Computed values

an a-BeZrO₃/4H-SiC gate stack was studied in r2SCAN with hybrid band edges (remark: a learned potential made the glass), where its valence-band edge of 4H-SiC above that of BeZrO₃ equals 2.18 eV. Within r2SCAN with HSE06 band edges, an IrPt/a-ZrO₂ stack (remark: a learned potential made the glass; doubtful) is found to have a Schottky barrier to the valence band of 2.87 eV. Within r2SCAN with HSE06 band edges, Sb on amorphous ZrO2 (remark: a learned potential made the glass; doubtful) is found to have a Schottky barrier to the valence band of 3.33 eV. a HfTa/a-HfO₂ stack was studied in r2SCAN with HSE06 band edges (remark: a learned potential made the glass; doubtful), where its Schottky barrier to the valence band equals 4.27 eV.